- Pd₂PtFe₅ [Cmmm, No. 65]: r2SCAN magnetic moment 2.0 μB/atom